Computed values

ordered HfTe0.5S1.5 (P-3m1)
functional: r2SCAN+D3(BJ)
ΔE_mix vs. P-3m1 HfS2 and P-3m1 HfTe2: 20.68 meV per atom